DFT results

crystal & space group & system & functional & remark & result \\
\hline
K2NaScF6 (potassium sodium scandium fluoride) & - & (100) slab, about 12 Å thick, with hydrogen in place of the outermost fluorine & DFT (PBEsol) & - & computed band gap 2.96 eV \\
CeOsSi3 & I4mm & neutral Si vacancy (5-fold site), 25-atom cell, from the pure elements & mBEEF & doubtful: it includes the strain energy of another functional's geometry & ΔE_f 2.55 eV \\
intermetallic IrNi5 & Cm & - & DFT (r2SCAN) & - & DOS near E_F (about ±0.2 eV) 1.372 states/eV per atom; spin polarisation near the Fermi level -65.98 %; Hill-averaged shear modulus G_H 88.99 GPa; Hill-averaged Young's modulus 236.9 GPa; maximum atom-resolved spin moment 0.872 Bohr magnetons; Poisson's ratio (Hill) 0.331 \\
(101) intermetallic TiW2 surface & I4/mmm & 11.9 Å thick film & DFT (PBEsol) & - & DOS near E_F (about ±0.2 eV) 0.903 states/eV per atom \\
(010) intermetallic PdNi3 surface & C2/m & 3.9 Å thick film & DFT (PBEsol) & - & E_vac − E_F 4.66 eV \\
H3CdSI3 & P1 & 2D sheet, number of layers: 1 & rVV10 & - & formation energy per atom -0.40 eV atom⁻¹ \\
intermetallic YZr2Ni9 & P4/mmm & neutral V_Ni center (site 4 of 4), 48 atoms/cell & DFT (PBEsol) & doubtful & DOS near E_F (about ±0.4 eV) 0.392 states/eV per atom \\
Ba2Pt2Al & R-3m & (10-10) surface, 7.5 Å film & DFT (LDA) & - & E_vac − E_F 3.09 eV \\
Zn2HgSTeSe & Cm & - & DFT (PBEsol) & - & average volume per atom 25.1 A^3/atom \\
In2Al6As6BiSb & Cm & - & DFT (PBEsol) & - & average volume per atom 26.0 A^3/atom \\
(101) intermetallic PtAu4 surface & I4/m & 6.9 Å thick film & EAM (force field) & - & surface energy 0.74 J/m² \\
PtSbTe & P213 & - & PET-OMAD-S (machine-learned potential) & - & formation energy per atom -0.39 eV atom⁻¹ \\
Zr3W3N4 (zirconium tungsten nitride) & C2 & neutral V_N center (site 1 of 2), 30-site supercell, all Δμ = 0 relative to the elemental phases & r²SCAN+SOC & doubtful: it includes the strain energy of another functional's geometry & ΔE_f 2.29 eV \\
Ca2NiCu & R3m & (11-20) surface, 4.0 Å film & DFT (r2SCAN) & - & DOS near E_F (about ±0.2 eV) 0.714 states/eV per atom \\
Y5PtSe4 (yttrium platinum selenide) & I4/mmm & (100) face, 8.0 Å thick film & DFT (r2SCAN) & - & DOS near E_F (about ±0.2 eV) 0.591 states/eV per atom \\
Nb12Al5SiC6 & P-62m & - & DFT (r2SCAN) & - & ρ_calc 6.492 g/cm³; mean nearest-neighbour distance 2.343 Å; a-axis length 5.386 Å; cell length c 13.74 Å; average distance from Al to its 12 nearest neighbors 2.975 Å; average distance from Si to its 12 nearest neighbors 2.947 Å \\